Simulation summary

| compound | space group | case | functional | calculated E_gap [eV] | experimental value |
|---|---|---|---|---|---|
| Cu2HgSiSeTe3 | Cm | +3% biaxial strain in the (100) plane, other dimensions held | HSE06 | 0.6 | - |
| cobalt scandium oxide (CoSc2O) | R-3m | - | HSEsol | 0.0 | - |
| intermetallic ScCu2Al3 | P6/mmm | in the unit cell of YCu2Al3 | HSE06 | 0.0 | - |
| strontium calcium yttrium oxide (SrCaY4O8) | Amm2 | +2.4% (001) biaxial strain, out-of-plane dimension fixed | HSE06 | 4.7 | - |
| intermetallic CrGa | Pm-3m | +1.6% strain along [111], no Poisson relaxation | PBEsol | 0.0 | - |
| SnSi5 | C222 | - | mBEEF | 0.7 | - |
| calcium cobalt ruthenium germanide (CaCoRuGe2) | I-4m2 | uniaxially strained by +1.6% along [001] | r2SCAN | 0.0 | - |
| elemental bromine (Br) | I4/mmm | - | rVV10 | 0.0 | - |
| C6H28N6S6Pb2 | P-1 | - | DD-r2SCANH | 3.8 | - |
| scandium sesquitelluride (Sc2Te3) | Fddd | +3.6% shear, axes [100] and [001] | SCAN0 | 1.5 | - |
| stannite copper cadmium tin sulphide | - | uniaxially strained by +1% along [100] | HSE06 | 1.2 | unstrained Cu2CdSnS4 (tetragonal, I-42m): band gap 1.4 eV |
| scandium sesquiselenide (Sc2Se3) | Fddd | (001) plane strained biaxially by -1% | GLLB-SC | 1.6 | unstrained Sc2Se3 (Fddd): band gap 2.13 eV |